Relaxed structures from a DFT study of the etch step *SbH + HF(g) → F (on 1 Ga) + *SbH-H (HF splitting its H-F bond; once the site has reacted with 1 HF) on bare GaSb(110)

They can include metastable forms, forms that only their symmetry keeps from distorting, and reference structures, such as a clean host or a free molecule. Many lattices were held, and may come from another functional. Learned potentials proposed many of the starting structures, and made any amorphous part.

A slab (1 F, 30 Ga, 1 H and 30 Sb atoms), relaxed in r2SCAN+rVV10 with the first 24 atoms held:
62
Lattice="12.9496 0 0 0 12.209 0 0 0 22.5" pbc="T T F"
Sb 2.157 4.775 6.002
Sb 6.475 4.777 6
Sb 10.793 4.775 6.002
Sb 2.159 10.876 6
Sb 6.475 10.875 6
Sb 10.791 10.876 6
Ga 0 3.484 6.759
Ga 4.317 3.487 6.758
Ga 8.633 3.487 6.758
Ga 0 9.585 6.756
Ga 4.316 9.586 6.758
Ga 8.633 9.586 6.758
Sb 0 1.48 8.437
Sb 4.318 1.482 8.436
Sb 8.632 1.482 8.436
Ga 2.156 6.043 8.356
Ga 6.475 6.041 8.355
Ga 10.794 6.043 8.356
Sb 0 7.59 8.443
Sb 4.316 7.584 8.438
Sb 8.634 7.584 8.438
Ga 2.16 12.147 8.351
Ga 6.475 12.145 8.352
Ga 10.789 12.147 8.351
Ga 8.635 3.038 10.591
Ga 12.948 3.03 10.598
Ga 4.31 3.057 10.573
Sb 2.151 4.586 10.599
Sb 6.48 4.587 10.601
Sb 10.794 4.582 10.596
Ga 4.322 9.133 10.606
Ga 12.938 9.125 10.599
Ga 8.641 9.16 10.578
Sb 2.144 10.656 10.568
Sb 6.477 10.694 10.603
Sb 10.8 10.701 10.6
Sb 4.279 1.441 12.656
Sb 8.666 7.628 12.745
Sb 0.004 1.495 12.764
Sb 8.627 1.495 12.756
Ga 6.518 6.092 12.809
Ga 10.809 6.057 12.825
Sb 0.027 7.586 12.758
Sb 4.324 7.593 12.773
Ga 2.138 12.107 12.791
Ga 2.177 6.018 12.856
Ga 6.461 12.148 12.858
Ga 10.789 12.154 12.852
H 5.572 3.54 14.447
Ga 8.745 3.507 14.424
Ga 0.018 9.609 14.425
Ga 8.635 9.625 14.446
Ga 0.021 3.503 14.458
Ga 4.319 9.617 14.452
Ga 3.832 2.889 14.785
Sb 2.149 4.817 15.245
Sb 6.585 4.806 15.164
Sb 10.842 4.826 15.207
Sb 2.159 10.922 15.194
Sb 6.477 10.911 15.227
Sb 10.808 10.892 15.208
F 4.24 1.908 16.219

A slab (2 F, 30 Ga, 2 H and 30 Sb atoms), relaxed in r2SCAN+rVV10 with the first 24 atoms held:
64
Lattice="12.9496 0 0 0 12.209 0 0 0 25" pbc="T T F"
Sb 2.157 4.775 6.002
Sb 6.475 4.777 6
Sb 10.793 4.775 6.002
Sb 2.159 10.876 6
Sb 6.475 10.875 6.001
Sb 10.791 10.876 6
Ga 0 3.484 6.759
Ga 4.317 3.487 6.758
Ga 8.633 3.487 6.758
Ga 0 9.585 6.756
Ga 4.316 9.586 6.758
Ga 8.633 9.586 6.758
Sb 0 1.48 8.437
Sb 4.318 1.482 8.436
Sb 8.632 1.482 8.436
Ga 2.156 6.043 8.356
Ga 6.475 6.041 8.355
Ga 10.794 6.043 8.356
Sb 0 7.59 8.443
Sb 4.316 7.584 8.438
Sb 8.634 7.584 8.438
Ga 2.16 12.147 8.351
Ga 6.475 12.145 8.352
Ga 10.789 12.147 8.351
Ga 0.011 3.01 10.603
Ga 4.287 3.024 10.593
Ga 8.657 3.041 10.588
Sb 6.468 4.544 10.561
Sb 2.149 4.577 10.594
Sb 10.811 4.575 10.596
Ga 0.007 9.119 10.606
Ga 4.308 9.153 10.576
Ga 8.642 9.157 10.586
Sb 2.146 10.681 10.575
Sb 6.476 10.695 10.604
Sb 10.814 10.683 10.588
Ga 6.389 6.253 12.581
Sb 4.313 1.431 12.696
Sb 8.635 1.399 12.691
Sb 0.05 1.468 12.761
Ga 2.193 6.027 12.829
Ga 10.803 6.062 12.808
Sb 0.027 7.59 12.784
Sb 8.649 7.626 12.764
Sb 4.237 7.713 12.766
Ga 10.836 12.122 12.839
Ga 2.175 12.047 12.869
Ga 6.445 12.055 12.928
Ga 9.049 3.278 14.415
Ga 0.101 3.493 14.429
Ga 0.051 9.613 14.48
Ga 8.605 9.628 14.484
Sb 6.815 4.712 14.742
Ga 3.672 2.809 14.818
Ga 4.325 9.304 14.906
H 5.467 3.732 15.199
Sb 10.931 4.822 15.218
Sb 10.806 10.878 15.194
Sb 2.168 4.872 15.256
Sb 2.192 10.888 15.25
Sb 6.459 10.877 15.281
F 4.387 7.98 16.14
F 4.039 1.806 16.245
H 6.867 5.643 16.162

A slab (2 F, 30 Ga, 2 H and 30 Sb atoms), relaxed in r2SCAN+rVV10 with the first 24 atoms held:
64
Lattice="12.9496 0 0 0 12.209 0 0 0 25" pbc="T T F"
Sb 2.157 4.775 6.002
Sb 6.475 4.777 6
Sb 10.793 4.775 6.002
Sb 2.159 10.876 6
Sb 6.475 10.875 6.001
Sb 10.791 10.876 6
Ga 0 3.484 6.759
Ga 4.317 3.487 6.758
Ga 8.633 3.487 6.758
Ga 0 9.585 6.756
Ga 4.316 9.586 6.758
Ga 8.633 9.586 6.758
Sb 0 1.48 8.437
Sb 4.318 1.482 8.436
Sb 8.632 1.482 8.436
Ga 2.156 6.043 8.356
Ga 6.475 6.041 8.355
Ga 10.794 6.043 8.356
Sb 0 7.59 8.443
Sb 4.316 7.584 8.438
Sb 8.634 7.584 8.438
Ga 2.16 12.147 8.351
Ga 6.475 12.145 8.352
Ga 10.789 12.147 8.351
Ga 4.31 3.047 10.584
Ga 8.638 3.034 10.585
Ga 12.943 3.022 10.597
Sb 2.148 4.571 10.602
Sb 6.483 4.58 10.573
Sb 10.793 4.576 10.601
Ga 12.941 9.091 10.632
Ga 4.295 9.152 10.578
Ga 8.673 9.179 10.554
Sb 2.126 10.664 10.571
Sb 6.478 10.671 10.588
Sb 10.821 10.71 10.6
Sb 4.294 1.403 12.661
Sb 8.592 1.505 12.741
Ga 6.545 6.211 12.665
Sb 4.294 7.591 12.716
Sb 8.729 7.65 12.703
Sb 12.938 1.486 12.763
Sb 0.02 7.519 12.799
Ga 2.12 12.106 12.804
Ga 6.477 12.11 12.837
Ga 10.76 12.173 12.849
Ga 2.188 5.956 12.889
Ga 10.795 5.973 12.885
H 5.51 3.871 14.104
Ga 4.317 9.576 14.42
Ga 8.642 9.614 14.429
Ga 12.946 9.573 14.431
Ga 12.938 3.445 14.509
Ga 8.567 3.378 14.585
Ga 4.073 2.969 14.738
Sb 6.536 5.026 15.009
Sb 2.158 10.874 15.178
Sb 6.467 10.865 15.206
Sb 10.802 10.894 15.2
Sb 2.178 4.708 15.288
Sb 10.761 4.719 15.26
F 7.555 2.041 16.115
H 6.562 2.083 16.115
F 5.128 2.195 16.088

A slab (2 F, 30 Ga, 2 H and 30 Sb atoms), relaxed in r2SCAN+rVV10 with the first 24 atoms held:
64
Lattice="12.9496 0 0 0 12.209 0 0 0 25" pbc="T T F"
Sb 2.157 4.775 6.002
Sb 6.475 4.777 6
Sb 10.793 4.775 6.002
Sb 2.159 10.876 6
Sb 6.475 10.875 6.001
Sb 10.791 10.876 6
Ga 0 3.484 6.759
Ga 4.317 3.487 6.758
Ga 8.633 3.487 6.758
Ga 0 9.585 6.756
Ga 4.316 9.586 6.758
Ga 8.633 9.586 6.758
Sb 0 1.48 8.437
Sb 4.318 1.482 8.436
Sb 8.632 1.482 8.436
Ga 2.156 6.043 8.356
Ga 6.475 6.041 8.355
Ga 10.794 6.043 8.356
Sb 0 7.59 8.443
Sb 4.316 7.584 8.438
Sb 8.634 7.584 8.438
Ga 2.16 12.147 8.351
Ga 6.475 12.145 8.352
Ga 10.789 12.147 8.351
Ga 4.309 3.048 10.578
Ga 8.636 3.045 10.578
Ga 12.945 3.036 10.591
Sb 2.155 4.586 10.6
Sb 6.477 4.586 10.593
Sb 10.794 4.589 10.602
Ga 4.307 9.141 10.59
Ga 12.939 9.101 10.613
Ga 8.649 9.156 10.576
Sb 2.131 10.652 10.566
Sb 6.476 10.674 10.583
Sb 10.806 10.69 10.593
Sb 4.273 1.419 12.645
Sb 8.62 1.492 12.712
Sb 12.941 1.489 12.749
Sb 8.681 7.619 12.735
Ga 6.53 6.099 12.793
Sb 0.027 7.555 12.778
Sb 4.335 7.598 12.755
Ga 2.12 12.104 12.785
Ga 6.468 12.142 12.809
Ga 10.778 12.153 12.833
Ga 2.194 6.005 12.868
Ga 10.804 6.02 12.869
H 5.553 3.6 14.279
Ga 0.013 9.592 14.425
Ga 4.306 9.619 14.431
Ga 8.666 9.615 14.424
Ga 8.674 3.376 14.529
Ga 12.948 3.475 14.465
Ga 3.902 2.884 14.777
Sb 6.539 4.813 15.121
Sb 2.153 4.763 15.245
Sb 10.796 4.751 15.235
Sb 2.153 10.92 15.187
Sb 6.494 10.897 15.172
Sb 10.815 10.903 15.2
H 7.411 1.121 16.113
F 4.54 1.954 16.17
F 8.101 1.747 16.271

A slab (2 F, 30 Ga, 2 H and 30 Sb atoms), relaxed in r2SCAN+rVV10 with the first 24 atoms held:
64
Lattice="12.9496 0 0 0 12.209 0 0 0 25" pbc="T T F"
Sb 2.157 4.775 6.002
Sb 6.475 4.777 6
Sb 10.793 4.775 6.002
Sb 2.159 10.876 6
Sb 6.475 10.875 6.001
Sb 10.791 10.876 6
Ga 0 3.484 6.759
Ga 4.317 3.487 6.758
Ga 8.633 3.487 6.758
Ga 0 9.585 6.756
Ga 4.316 9.586 6.758
Ga 8.633 9.586 6.758
Sb 0 1.48 8.437
Sb 4.318 1.482 8.436
Sb 8.632 1.482 8.436
Ga 2.156 6.043 8.356
Ga 6.475 6.041 8.355
Ga 10.794 6.043 8.356
Sb 0 7.59 8.443
Sb 4.316 7.584 8.438
Sb 8.634 7.584 8.438
Ga 2.16 12.147 8.351
Ga 6.475 12.145 8.352
Ga 10.789 12.147 8.351
Ga 0.006 3.012 10.604
Ga 4.307 3.041 10.584
Ga 8.64 3.03 10.591
Sb 2.151 4.574 10.59
Sb 6.481 4.567 10.582
Sb 10.8 4.568 10.589
Ga 12.938 9.129 10.596
Ga 4.32 9.155 10.577
Ga 8.642 9.164 10.574
Sb 2.14 10.664 10.572
Sb 6.481 10.703 10.603
Sb 10.798 10.704 10.598
Sb 4.277 1.424 12.672
Sb 0.027 7.582 12.748
Sb 4.323 7.593 12.709
Sb 8.669 7.627 12.732
Sb 0.016 1.472 12.769
Sb 8.617 1.494 12.761
Ga 2.182 6.021 12.829
Ga 6.514 6.105 12.751
Ga 10.807 6.056 12.803
Ga 2.148 12.063 12.834
Ga 6.461 12.132 12.878
Ga 10.787 12.153 12.853
Ga 0.007 3.497 14.438
Ga 8.759 3.511 14.424
H 5.52 3.598 14.431
Ga 0.025 9.586 14.44
Ga 8.64 9.617 14.44
Ga 4.345 9.484 14.527
Ga 3.794 2.886 14.785
Sb 6.581 4.834 15.111
Sb 2.126 4.828 15.223
Sb 10.843 4.841 15.2
Sb 2.185 10.855 15.217
Sb 6.478 10.882 15.225
Sb 10.813 10.882 15.202
H 5.06 6.968 16.1
F 4.229 1.959 16.245
F 4.618 7.768 16.323

A slab (2 F, 30 Ga, 2 H and 30 Sb atoms), relaxed in r2SCAN+rVV10 with the first 24 atoms held:
64
Lattice="12.9496 0 0 0 12.209 0 0 0 25" pbc="T T F"
Sb 2.157 4.775 6.002
Sb 6.475 4.777 6
Sb 10.793 4.775 6.002
Sb 2.159 10.876 6
Sb 6.475 10.875 6.001
Sb 10.791 10.876 6
Ga 0 3.484 6.759
Ga 4.317 3.487 6.758
Ga 8.633 3.487 6.758
Ga 0 9.585 6.756
Ga 4.316 9.586 6.758
Ga 8.633 9.586 6.758
Sb 0 1.48 8.437
Sb 4.318 1.482 8.436
Sb 8.632 1.482 8.436
Ga 2.156 6.043 8.356
Ga 6.475 6.041 8.355
Ga 10.794 6.043 8.356
Sb 0 7.59 8.443
Sb 4.316 7.584 8.438
Sb 8.634 7.584 8.438
Ga 2.16 12.147 8.351
Ga 6.475 12.145 8.352
Ga 10.789 12.147 8.351
Ga -0.001 3.024 10.596
Ga 4.31 3.048 10.575
Ga 8.642 3.043 10.585
Sb 2.15 4.575 10.586
Sb 6.477 4.576 10.596
Sb 10.8 4.576 10.59
Ga 8.642 9.142 10.592
Ga 12.946 9.109 10.602
Ga 4.318 9.165 10.573
Sb 2.133 10.664 10.564
Sb 6.488 10.695 10.605
Sb 10.809 10.679 10.585
Sb 4.298 1.409 12.638
Sb 8.631 1.485 12.709
Sb 4.288 7.628 12.725
Sb 0.005 1.499 12.77
Ga 2.169 6.023 12.819
Ga 10.804 6.02 12.831
Ga 6.458 6.118 12.767
Sb 0.008 7.572 12.76
Sb 8.655 7.595 12.758
Ga 2.132 12.101 12.796
Ga 10.787 12.139 12.819
Ga 6.484 12.125 12.882
Ga 4.313 9.624 14.431
Ga 8.631 9.616 14.434
Ga 12.946 9.604 14.419
Ga 0.072 3.516 14.464
H 5.552 3.548 14.47
Ga 3.783 2.813 14.765
Ga 9.236 2.901 14.824
H 7.809 4.139 14.97
Sb 2.208 4.828 15.218
Sb 10.911 4.844 15.23
Sb 6.273 4.991 15.188
Sb 2.147 10.909 15.19
Sb 6.474 10.894 15.244
Sb 10.795 10.905 15.192
F 4.16 1.841 16.208
F 8.879 1.904 16.255

A slab (2 F, 30 Ga, 2 H and 30 Sb atoms), relaxed in r2SCAN+rVV10 with the first 24 atoms held:
64
Lattice="12.9496 0 0 0 12.209 0 0 0 25" pbc="T T F"
Sb 2.157 4.775 6.002
Sb 6.475 4.777 6
Sb 10.793 4.775 6.002
Sb 2.159 10.876 6
Sb 6.475 10.875 6.001
Sb 10.791 10.876 6
Ga 0 3.484 6.759
Ga 4.317 3.487 6.758
Ga 8.633 3.487 6.758
Ga 0 9.585 6.756
Ga 4.316 9.586 6.758
Ga 8.633 9.586 6.758
Sb 0 1.48 8.437
Sb 4.318 1.482 8.436
Sb 8.632 1.482 8.436
Ga 2.156 6.043 8.356
Ga 6.475 6.041 8.355
Ga 10.794 6.043 8.356
Sb 0 7.59 8.443
Sb 4.316 7.584 8.438
Sb 8.634 7.584 8.438
Ga 2.16 12.147 8.351
Ga 6.475 12.145 8.352
Ga 10.789 12.147 8.351
Ga 4.341 9.192 10.548
Ga 4.27 2.986 10.643
Ga 8.645 3.03 10.596
Ga 12.939 3.028 10.575
Sb 6.451 4.528 10.559
Sb 2.151 4.564 10.564
Sb 10.793 4.576 10.605
Ga 12.941 9.109 10.599
Ga 8.654 9.152 10.602
Sb 2.141 10.659 10.561
Sb 6.492 10.731 10.626
Sb 10.815 10.687 10.587
Ga 6.467 6.203 12.604
Sb 8.625 1.407 12.715
Sb 0.018 1.529 12.721
Sb 0.03 7.547 12.745
Sb 4.294 7.657 12.69
Ga 2.215 6.025 12.769
Sb 8.72 7.573 12.765
Ga 2.119 12.105 12.779
Ga 10.841 12.141 12.826
Sb 4.209 1.522 12.851
Ga 10.855 5.946 12.907
Ga 6.37 12.164 12.919
Ga 0.018 9.558 14.42
Ga 4.303 9.612 14.432
Ga 8.635 9.606 14.426
Ga 9.058 3.269 14.463
Ga 0.281 3.348 14.64
Sb 6.813 4.671 14.776
Ga 3.255 2.701 15.093
Sb 2.207 5.08 15.196
Sb 2.143 10.89 15.181
Sb 6.474 10.86 15.243
Sb 10.815 10.871 15.178
Sb 11.011 4.68 15.321
H 5.51 3.746 15.354
F 1.464 1.998 15.612
H 6.994 5.699 16.121
F 4.229 1.982 16.402

A slab (2 F, 30 Ga, 2 H and 30 Sb atoms), relaxed in r2SCAN+rVV10 with the first 24 atoms held:
64
Lattice="12.9496 0 0 0 12.209 0 0 0 25" pbc="T T F"
Sb 2.157 4.775 6.002
Sb 6.475 4.777 6
Sb 10.793 4.775 6.002
Sb 2.159 10.876 6
Sb 6.475 10.875 6.001
Sb 10.791 10.876 6
Ga 0 3.484 6.759
Ga 4.317 3.487 6.758
Ga 8.633 3.487 6.758
Ga 0 9.585 6.756
Ga 4.316 9.586 6.758
Ga 8.633 9.586 6.758
Sb 0 1.48 8.437
Sb 4.318 1.482 8.436
Sb 8.632 1.482 8.436
Ga 2.156 6.043 8.356
Ga 6.475 6.041 8.355
Ga 10.794 6.043 8.356
Sb 0 7.59 8.443
Sb 4.316 7.584 8.438
Sb 8.634 7.584 8.438
Ga 2.16 12.147 8.351
Ga 6.475 12.145 8.352
Ga 10.789 12.147 8.351
Ga 4.301 3.045 10.58
Ga 8.653 3.028 10.594
Ga 12.946 3.018 10.601
Sb 2.146 4.575 10.589
Sb 6.48 4.559 10.562
Sb 10.797 4.575 10.587
Ga 4.309 9.149 10.59
Ga 12.946 9.114 10.602
Ga 8.639 9.16 10.578
Sb 2.138 10.673 10.578
Sb 6.472 10.695 10.607
Sb 10.81 10.682 10.582
Sb 4.321 1.462 12.684
Sb 8.65 1.482 12.724
Ga 6.466 6.175 12.663
Sb 8.676 7.617 12.74
Sb 12.948 1.49 12.77
Ga 2.141 6.005 12.837
Ga 10.796 6.003 12.837
Sb 4.266 7.61 12.767
Sb 12.942 7.57 12.757
Ga 2.159 12.127 12.809
Ga 10.787 12.132 12.819
Ga 6.496 12.136 12.872
Ga 4.317 9.633 14.447
Ga 8.632 9.624 14.436
Ga 12.944 9.6 14.419
Ga 12.923 3.504 14.465
Ga 3.646 2.821 14.807
Sb 6.826 4.608 14.799
Ga 9.022 2.963 14.865
H 5.27 3.868 15.098
Sb 2.086 4.841 15.243
Sb 10.819 4.831 15.231
Sb 2.142 10.91 15.192
Sb 6.478 10.907 15.239
Sb 10.798 10.905 15.196
H 6.7 5.662 16.138
F 3.902 1.749 16.207
F 8.816 1.876 16.267
